DFT results

formula  symmetry  functional  remark  ΔHf [eV per atom]
Mg2CdSc6Zn3  Cmmm  r²SCAN+SOC  doubtful: it includes the strain energy of another functional's geometry  -0.29